Formula & Symmetry & Case & Theory & Remark & Result \\
\hline
beta-Si3N4 & P63/m & Si on N's site next to a vacancy of N, on the N site with 3 Si neighbours at a mean 1.74 Å and the N site with 3 Si neighbours at a mean 1.74 Å, net spin 1 μB at charge -1 and 0 μB at charge -2 & HSE06 & one charge is never the lowest (negative U) & mass-weighted displacement ΔQ between the charge states (-1/-2) 1.82 amu^½ Å; largest displacement of an atom between the charge states (-1/-2) 0.18 Å \\
monoclinic hafnium oxide & - & Cu$_\text{Hf}$, net spin 1 μB at charge 0 and 2 μB at charge -1, in a metastable form at charge -1 & r²SCAN & the same atoms are lower as another defect & mass-weighted displacement ΔQ between the charge states (0/-1) 8.85 amu^½ Å; largest displacement of an atom between the charge states (0/-1) 0.93 Å \\
alpha-quartz silica & P3$_{2}$21 & N$_\text{i}$, net spin 1 μB at charge -2 and 0 μB at charge -3, in a metastable form at charge -2 & DD-r2SCAN & one charge is never the lowest (negative U); an unsure charge correction & mass-weighted displacement ΔQ between the charge states (-2/-3) 9.18 amu^½ Å; largest displacement of an atom between the charge states (-2/-3) 0.72 Å \\
gallium nitride & - & Pt$_\text{i}$, net spin 0 μB at charge +2 and 1 μB at charge +1 & HSE06 & - & mass-weighted displacement ΔQ between the charge states (+2/+1) 8.08 amu^½ Å; largest displacement of an atom between the charge states (+2/+1) 0.43 Å \\